orthorhombic Th2Co2Au [Cmmm] | r²SCAN | N(EF) including spin-orbit coupling: 0.90 per eV per atom
tetragonal Ti5PdPt4 [P4/mmm] | r²SCAN | N(EF) including spin-orbit coupling: 0.63 per eV per atom
cubic SrBi4Cu3O12 [Im-3] | r²SCAN | N(EF) including spin-orbit coupling: 0.10 per eV per atom
hexagonal ZrTiSnC [P63mc] | r²SCAN | N(EF) including spin-orbit coupling: 0.43 per eV per atom
orthorhombic Sc2RhPtAl4 [Amm2] | r²SCAN | N(EF) including spin-orbit coupling: 0.52 per eV per atom | cohesive energy per atom with spin-orbit coupling (SOC): 5.05 eV/atom
Ag6SnTe4 [Fmm2] | r²SCAN+rVV10 | N(EF) including spin-orbit coupling: 0.008 per eV per atom
tetragonal BaZr2Bi2 [I4/mmm] | r²SCAN+rVV10 | N(EF) including spin-orbit coupling: 0.61 per eV per atom
monoclinic AgAuTe [C2/m] | r²SCAN+rVV10 | N(EF) including spin-orbit coupling: 0.12 per eV per atom
monoclinic SrPdSn [C2/m] | r²SCAN | N(EF) including spin-orbit coupling: 0.49 per eV per atom
tetragonal LaYCu4Sn4 [P4mm] | r²SCAN | N(EF) including spin-orbit coupling: 0.32 per eV per atom
orthorhombic RbMnThSe3 [Cmcm] | r²SCAN+rVV10 | N(EF) including spin-orbit coupling: 0.24 per eV per atom
Tb2PtAl6Si4 [R-3m] | r²SCAN | N(EF) including spin-orbit coupling: 0.22 per eV per atom